First-principles data

At the LDA level, Sr₃CaGe₂S₈ (No. 5) (remark: doubtful: it includes the strain energy of another functional's geometry) shows an energy relative to the composition-weighted average of Ca₂GeS₄ and Sr₂GeS₄ in their Fddd forms of 1.711 meV/atom. According to LDA, SrCaGeS₄ (No. 43) (remark: doubtful: it includes the strain energy of another functional's geometry) has an energy relative to the composition-weighted average of Ca₂GeS₄ and Sr₂GeS₄ in their Fddd forms of -3.006 meV/atom.